DFT results

* Al (space group Fm-3m, no. 225), nickel diffusing by the vacancy mechanism, on Al's site, paired with a vacancy of Al: r2SCAN magnetic moment of Ni (at the transition state) 0 μB, relaxation volume (at the transition state) -6.5 Å³, shortest Ni-Al distance (at the transition state) 2.33 Å